DFT results

We ran PBEsol on Co₂Ga₂GeSb [R3m, No. 160] and found that its shear modulus is 35 GPa and its Young's modulus E is 96 GPa.

We ran r2SCAN+U on CaNdNiTaO6 [P21] and found that its shear modulus is 77 GPa and its Young's modulus E is 200 GPa.

We ran r2SCAN+rVV10 on TiNb2S6 [P3m1] and found that its shear modulus is 30 GPa and its Young's modulus E is 74 GPa.

We ran r2SCAN+rVV10 on ordered Cs₁.₅Rb₁.₅Sr₂NbO₆ [C2/m, No. 12] and found that its shear modulus is 41 GPa and its Young's modulus E is 104 GPa.